DFT results

| Formula | Space group | Case | Functional | Result |
|---|---|---|---|---|
| Sn$_{4}$Nd$_{2}$Sr$_{3}$ | P2$_{1}$/c, #14 | - | DFT (r2SCAN) | formation energy -0.77 eV/atom |
| In$_{5}$Te | P$\bar{1}$, #2 | (1 0 $\bar{2}$) face | r²SCAN+rVV10 | work function 4.06 eV |
| HgCs$_{2}$SbBr$_{6}$ | Fm$\bar{3}$m, #225 | - | r²SCAN+rVV10 | formation energy -1.19 eV/atom |
| GaAlTe2 | P-6m2 | - | DD-r²SCANH with spin-orbit coupling | calculated band gap 1.60 eV |